Simulation summary

We ran vdW-DF2 on CrPt$_{7}$ intermetallic in #225 and found that its average DOS within approximately ±0.2 eV of the Fermi level is 1.535 states/eV per atom and its maximum spin magnetic moment on a single atom is 3.141 μB.